| Compound | Symmetry | experimental value | Method | Result |
|---|---|---|---|---|
| CuTe2I | P21/c | - | r2SCAN+rVV10 | mean Bader basin volume (Cu) 16.0 Å³; mean Bader basin volume (Te) 34.7 Å³; mean Bader basin volume (I) 39.9 Å³ |
| plumbous oxide | Pnma | PbO (litharge (tetragonal), P4/nmm): density = 9.3 g/cm³; PbO (phase not stated): bulk modulus = 23.1 GPa | r2SCAN+rVV10 | shear modulus 9.9 GPa; Young's modulus 26.6 GPa; Poisson ratio 0.34; density 9.87 g/cm³; hydrostatic bulk modulus 24.9 GPa; universal anisotropy index 7.9 |
| SrNiAl4Si2 | P4/mmm | - | DFT (r2SCAN) | mean Bader charge (Sr) 1.32 e; mean Bader charge (Ni) -3.77 e; mean Bader charge (Al) 1.63 e; mean Bader charge (Si) -2.03 e |
| orthorhombic manganese germanium nitride | - | - | DFT (r2SCAN) | mean electron effective mass 0.32 electron masses |
| Sr2V3O8 | C2/m | - | r2SCAN+U | mean electron effective mass 2.80 electron masses |
| AgSb(PO4)2 | P-3 | - | DFT (r2SCAN) | elastic constant (C11) 126 GPa; elastic constant (C12) 14.3 GPa; elastic constant (C13) 23.0 GPa; elastic constant (C33) 37.8 GPa; elastic constant (C44) 20.2 GPa; elastic constant (C14) 17.7 GPa |
| CrRh | Cmmm | - | DFT (r2SCAN) | absorption of a small sphere in water (400 to 700 nm) 9.9 μm²/μm³; absorption of a small sphere in water (700 to 1350 nm) 3.4 μm²/μm³ |
| Zr3TiIn2 | Cmmm | - | DFT (r2SCAN) | net magnetic moment 0.0 μB per atom |